Calculated properties

Within RPBE ΔSCF on r2SCAN+rVV10 geometries, an S atom (bonded to 2 Si and 2 Ti of the surface) of adsorbed atomic S on bare C54-TiSi2(001) (coverage 0.64 per nm²) (remark: not checked against measurements; the thin slab distorts; the surface is metastable, as it has a lower form) is found to have a core-level S 2p3/2 binding-energy shift (relative to S bonded to 2 H in gaseous H2S, after adding the adsorbate-free surface's work function) of -4.07 eV. An S atom (bonded to C, and to Al of the surface) of intact adsorbed COS on pristine (0001) facet of α-phase Al2O3 (adsorbed at a surface density of 0.73 × 10¹⁴ per cm²) was studied in PBEsol ΔSCF on r2SCAN+rVV10 geometries (remark: not checked against measurements), where its core-level S 2p3/2 binding-energy shift (relative to S bonded to C in gaseous COS) equals -2.55 eV. Within HSE06 ΔSCF on r2SCAN+rVV10 geometries, an S atom (in F4S, which has no bond to the surface; bonded to 4 F) of reacted SF6 (split into F4S (with no bond to the surface) and 2 × F (on Si)) on silicon (100) surface (2×1) whose dimers each carry one hydrogen atom and one NH2 group, with all the groups on the same side of the row (adsorbed at a surface density of 0.85 × 10¹⁴ per cm²) (remark: not checked against measurements; other products may be lower; less sure, as electrons probably drifted into a level that the hole pulls down; a charge-transfer final state, so the main line may lie higher) is found to have a core-level S 2p3/2 binding-energy shift (relative to S bonded to 6 F in gaseous SF6) of -5.84 eV. An S atom (bonded to H and C, and to Si of the surface) of intact adsorbed EtSH on clean p(2×2)-reconstructed Si0.5Ge0.5(100) surface with asymmetric dimers (adsorbed at a surface density of 0.82 × 10¹⁴ per cm²) was studied in r2SCAN ΔSCF on r2SCAN+rVV10 geometries (remark: not checked against measurements; one random arrangement of the alloy), where its core-level S 2p3/2 binding-energy shift (relative to S bonded to H and C in gaseous EtSH) equals -0.06 eV, its initial-state part of the S 2p3/2 shift (relative to S bonded to H and C in gaseous EtSH) equals 2.75 eV and its final-state (screening) part of the S 2p3/2 shift (relative to S bonded to H and C in gaseous EtSH) equals -2.81 eV.